When Co3PdTe8 (C2/m) (-0.8% uniaxial strain along [010]) is calculated with r2SCAN meta-GGA, the theoretical band gap is 0.00 eV.

When C4H7BrAtNS2 (Cc) is calculated with SCAN0, the theoretical band gap is 4.29 eV.

We ran HLE16 on Bi2 O2 S1 (Pnnm) (at p = 6 GPa) and found that its theoretical band gap is 1.44 eV.

We ran HSE06+D3 on urea phase IV (CH4N2O) (at p = 0.5 GPa) (remark: doubtful: it relaxed to a cell whose proportions differ from the given one's by over 8%) and found that its theoretical band gap is 7.06 eV.

When C10H6Se2 (P-1) (under biaxial strain of +1% in the (001) plane) is calculated with PBEsol+D3, the theoretical band gap is 2.39 eV.

When Cs2 F5 Ni1 (P4/mmm) is calculated with rMS-RPBEl, the theoretical band gap is 1.35 eV.

We ran PBEsol+D3(BJ) on Ag1 In1 (P4mm) (input structure in space group P4mm) and found that its theoretical band gap is 0.00 eV.

When O1 Ti3 (R32) (at p = 2 GPa) is calculated with MS-PBEl, the theoretical band gap is 0.00 eV.